When the (11-20) surface of HfZrCN [R3m] (6.5 Å film) is calculated with SevenNet-l3i5 (machine-learned potential), the γ_surf is 2.60 J/m^2.
We ran PBE on BaAg2As2(100) [I4/mmm, no. 139] (thickness t = 4.5 Å) (remark: doubtful: it includes the strain energy of another functional's geometry) and found that its γ_surf is 0.74 J/m^2.
We ran PBE+D3(BJ) on BaCO3(001) [Pnma, no. 62] (thickness t = 17.7 Å) and found that its γ_surf is 0.67 J/m^2.
When TiNiGe2(010) [Pmn21, no. 31] (thickness t = 11.8 Å) is calculated with r2SCAN, the γ_surf is 1.16 J/m^2.
We ran PBE on Ru3Cu(11-20) [P-6m2, no. 187] (thickness t = 4.1 Å) and found that its γ_surf is 2.74 J/m^2.
When the (11-20) surface of NiAs-type PtBi [P63/mmc] (6.5 Å film) is calculated with PBEsol, the γ_surf is 0.83 J/m^2.
When GeSi2N4(010) [P21/m, no. 11] (thickness t = 4.4 Å) is calculated with PBEsol, the γ_surf is 2.74 J/m^2.
When W2MoSi6(001) [C222, no. 21] (thickness t = 19.9 Å) is calculated with SevenNet-l3i5 (machine-learned potential), the γ_surf is 1.36 J/m^2.